First-principles data

trigonal InScO$_3$ (11-20) surface (P3m1, trigonal), 6.7 Å thick film by r²SCAN -> ionization potential 5.42 eV
orthorhombic GaAlN$_2$ (C222, orthorhombic), neutral antisite Ga on the Al sublattice, biaxial ε$_∥$ = -1.5% in (110) ({100} in cubic indices), 32 atoms/cell by HSE06@PBE -> calculated largest spacing between adjacent energy levels near the Fermi level 4.157 eV, calculated gap between the highest occupied and lowest unoccupied levels 4.157 eV
tetragonal Sr$_2$ZrTiO$_6$ (P4/mmm, tetragonal) by GGA-PBE -> mass density 5.099 g/cm3, average distance from each atom to its closest neighbor 2.164 Å, average distance d$_{avg}$ from Ti to the 6 nearest atoms 1.987 Å, average distance d$_{avg}$ from Zr to the 6 nearest atoms 2.071 Å
trigonal WTaSe$_3$Te (P3m1, trigonal), Ga-for-W substitution, 1 out of 4 by rev-vdW-DF2 -> average DOS within approximately ±0.4 eV of the Fermi level 0.544 states/eV per atom